Computed values

crystal & space group & case & functional & remark & result \\
\hline
hexafluorobutadiene adsorbed on TiN(111), with a full layer of O in the places of the next N & - & not dissociated, surface concentration 1.08E14 cm-2 & r²SCAN+rVV10 & an idealized termination & shortest nonbonded distance from adsorbate C to surface Ti 3.66 Å \\
clean Si(001)-2×1 & - & reaction GeH4(g) → GeH3* + H* (dissociative adsorption) at neighbouring atoms of two dimers in one row (bare Si and bare Si), 2.36 nm² cell & RPBE//r²SCAN+rVV10 & not checked against measurements & adsorption energy before reaction (negative if bound) -0.04 eV; reaction energy (from the separated reactants to the product, at the best site found) -1.48 eV \\
Pd(100) slab with a single C-for-Pd substitution at 1.9 Å depth & - & relaxed C position: off-site & rev-vdW-DF2 & metastable, as a structure with a displaced host atom lies lower & height of C above the clean surface's top atoms 0.26 Å; displacement of C from the lattice site 2.19 Å; distance from C to the nearest Pd 1.96 Å; Bader charge of C -0.25 e; largest displacement of a host atom 0.05 Å \\
pristine monoclinic ZrO₂(-111) & - & B atom (in B2H6; bonded to 4 H, and to Zr of the surface) of reacted B2H6 (rearranged), at a coverage of 0.75/nm² & PBEsol ΔSCF on r²SCAN+rVV10 geometries & its lab check passed, but had no case like this; other products may be lower & core-level B 1s binding energy (from the vacuum level of the adsorbate-free surface, calibrated to one measured line) 193.61 eV \\
clean (110) surface of tungsten & - & C atom (bonded to 3 H and C; one of 2 alike) of intact adsorbed iPrOH, at a coverage of 0.88/nm² & RPBE ΔSCF on r²SCAN+rVV10 geometries & not checked against measurements; the hole is probably overscreened in this small cell & core-level C 1s binding-energy shift (relative to C bonded to 3 H and C in gaseous iPrOH, after adding the adsorbate-free surface's work function) -0.59 eV \\
a-InGaZnO₄ at a low density of 5.53 g/cm³ & - & Ga atom (neighbours O at 1.85, 1.88 and 1.88 Å; H at 1.55 Å; nearest metal Zn at 3.09 Å; 1.55 Å from the defect) at an O vacancy holding one H (charge -1; as H on metal; the missing O was bonded to 1 Ga and 2 Zn; nearest metals Ga at 1.6 Å, Zn at 2.4 Å, Zn at 2.8 Å, Zn at 3.3 Å and Ga at 3.3 Å) & r2SCAN meta-GGA & not checked against measurements; a learned potential made the glass; metals trap two of the electrons, and in HSE06 such forms are almost never as stable as charge +1; without the cell's charged background, about 0.2 eV higher per unit of positive charge; with the core hole its sign may differ & initial-state Ga 1s binding-energy shift (relative to its element's mean in the defect-free film) 0.22 eV; initial-state Ga 1s binding-energy shift (relative to the same atom without the defect) 0.21 eV \\
MnP-type PdSi & Pnma & - & RPBE & not checked against measurements & product ρλ of resistivity and mean free path (constant mean free path, along a) 11.3 ×10⁻¹⁶ Ω m²; product ρλ of resistivity and mean free path (constant mean free path, along b) 15.1 ×10⁻¹⁶ Ω m²; product ρλ of resistivity and mean free path (constant mean free path, along c) 17.1 ×10⁻¹⁶ Ω m²; product ρλ of resistivity and mean free path (constant mean free path, averaged over directions) 14.0 ×10⁻¹⁶ Ω m² \\
gas-phase reaction Pt(CH3)2(cod) → Pt(cyclo[CH2CH2CHCHCH2CHCHCH])(CH3) + CH4 & - & cod: 1,5-cyclooctadiene & CCSD(T)//PBE0-D3(BJ) & not checked against measurements & reaction enthalpy at 298 K 99.9 kJ/mol \\
monoclinic HfO2 & P21/c & Mn on Hf's site, charge +2, spin 5/2, about C1 symmetry, nucleus: O with 1 Mn at 1.88 Å and 3 Hf at 2.18 to 2.31 Å, 1.88 Å from the atom with the most spin & HSE06 hybrid DFT & - & isotropic ¹⁷O hyperfine coupling a 1.84 MHz; axial ¹⁷O hyperfine coupling b (A∥ = a + 2b) 2.68 MHz; quadrupole coupling eQVzz/h of ¹⁷O -4.87 MHz; field-gradient asymmetry η 0.17; net spin on the atom (in its Voronoi cell) -0.024 electrons; net s spin on the atom (in its PAW sphere) -0.002 electrons \\
gaseous AlMe2Et & - & name: ethyldimethylaluminium & CCSD(T)//ωB97X-D3(BJ) & - & vertical ionization energy 9.38 eV; adiabatic ionization energy 8.44 eV \\
one oxygen atom adsorbed on the bare (0001) face of β-phase Si₃N₄ & - & - & HSE06//r²SCAN+rVV10 & the same calculation in r2SCAN+rVV10 missed its lab check on barriers; the surface is metastable, as it has a lower form & hopping diffusion barrier in the easiest direction 1.373 eV \\
aqueous Si–N cleavage of the SiF₃-NH₂ cluster model of SiN_x with water as the reactant and H₃PO₄ as the promoter & - & 3 added explicit waters, c(etchant) = 1 mol/L, associative path instead of the lowest path located & LC-ωPBE-D3(BJ)/SMD//B3LYP-D4 & this method missed its lab check; ωB97M-V's Si-N barriers are far below those from measured etch rates & Gibbs energy barrier at 25 °C (largest rise from the reactants or any minimum reached first) 75.2 kJ/mol \\
amorphous oxide with a metal composition of In:Ga:Zn = 1:3:2 & - & Zn atom (bonded to 4 O; 2.44 Å from the defect) at interstitial H (charge +1; as a hydroxyl; nearest metals Ga at 2.3 Å, Zn at 2.4 Å, Ga at 3.3 Å, Zn at 3.3 Å and Zn at 3.4 Å) & r2SCAN meta-GGA & such values missed their lab check; a learned potential made the glass & quadrupole coupling C_Q of ⁶⁷Zn 26.8 MHz; field-gradient asymmetry η 0.50 \\
gaseous IrOF2⁻ & - & triplet, anion of: difluorooxoiridium & B2GP-PLYP-D3(BJ)//ωB97X-D3(BJ) & the singlet is spin-contaminated, so the true gap may differ much & electronic energy of the singlet relative to the triplet 0.21 eV \\
gaseous SiMe3Br & - & - & PBE0-D3(BJ) & - & dipole moment 2.41 D; HOMO energy -7.91 eV; calculated HOMO-LUMO gap 7.57 eV; zero-point energy 294.1 kJ/mol; standard entropy at 298 K 373 J/(mol K); harmonic wavenumber of the strongest infrared band 865 cm-1 \\
bare hexagonal La₂O₃(0001) surface & - & Hf atom (in C6H18HfN3; bonded to 3 N, and to 2 O of the surface) of the adsorbed product of the step Hf(NMe2)4 → Hf(NMe2)3* + NMe2*, at a coverage of 0.83/nm² & PBEsol ΔSCF on r²SCAN+rVV10 geometries & its lab check passed, but had no case like this; its calibration, in a metal, may not carry over; the product may have lower forms; a little less sure, as it converged slowly; less sure for a transition metal in a compound & core-level Hf 4f7/2 binding energy (from the vacuum level of the adsorbate-free surface, calibrated to one measured line) 18.97 eV \\
GaN(0001), with OH on three in four of the top Ga atoms and H2O on the rest, after adsorbing 3.8 HCl per nm² & - & 1.05 nm² cell & RPBE//r²SCAN+rVV10 & a rebuilt layer, which a real surface needn't reach; the polar slab has an unscreened field; the starting surface has a lower form & shift of the vacuum level from the unmodified surface (against the potential deep in the slab) 1.56 eV \\
amorphous SiO₂ surface at a coverage of 4.1 Si-CH₃ groups per nm² & - & O atom (in C7H6O; bonded to C, and to Si of the surface) of reacted benzaldehyde (turned into C8H9O (with CH3 from the slab, on Si)), at a coverage of 0.69/nm² & r²SCAN+rVV10 & one small patch, and a learned potential made the glass; other products may be lower & bond length O-C 1.43 Å; bond length O-Si (to the surface) 1.62 Å; height above the adsorbate-free surface's top heavy atom -0.8 Å \\
gas-phase dissociation AlMe(OMe)2 → Al(OMe)2 + CH3 & - & - & r²SCAN-D4//ωB97X-D3(BJ) & not checked against measurements & bond dissociation energy at 0 K 3.31 eV \\
atomic oxygen adsorbed on the Ir(111) surface with 1.9 preadsorbed acetylacetonate ligands per nm² & - & 1.61 nm² cell, acac: acetylacetonate & RPBE//rev-vdW-DF2 & the same calculation in rev-vdW-DF2 missed its lab check on clean surfaces & formation energy (against H2O(g) and H2(g)) 0.71 eV \\
Y,Gd-codoped polar orthorhombic (Pca2_1) ZrO₂ with Y on 6.25% and Gd on 6.25% of the cation sites and compensating vacancies on 3.12% of the O sites & - & fully relaxed, single Zr₂₈Y₂Gd₂O₆₂ SQS & r2SCAN meta-GGA & a more distorted form of the stress-free polar phase is lower & mean static permittivity (at fixed strain) 26.5; static permittivity along the long axis a (at fixed strain) 21.2; static permittivity along b (at fixed strain) 26.6; static permittivity along the polar axis c (at fixed strain) 31.9 \\
interstitial H in non-crystalline In₂O₃ & - & sample #7 (180 atoms), Fermi level at the CBM, relative to ½H₂ & HSE06 (relaxed in HSE06) & a learned potential made the glass; not checked against measurements; corrected for the glass's own relaxation & formation energy at the most stable site (charge +1) -1.32 eV \\
MoOCl₂_ads → MoOCl_ads + Cl_ads on silicon-terminated Mo₅Si₃(110) & - & - & rev-vdW-DF2 & this method puts whole depositions too far uphill & reaction energy (each species adsorbed separately) -0.13 eV \\
freestanding (10-10)-oriented film of wurtzite ZnO (P63mc, 6 cation layers thick) & - & 2×1 slab, coverage of 1 NH₃ per 34 Å² on each face & r²SCAN+rVV10 & not checked against measurements & surface energy (mean of both faces, relative to the crystal and free NH3 at 0 K) 0.63 J/m²; energy relative to the bulk wurtzite (P63mc) phase and free NH3 at 0 K 109.8 meV per cation; energy change from the bare film (per NH3 taken up, negative if favorable) -1.393 eV \\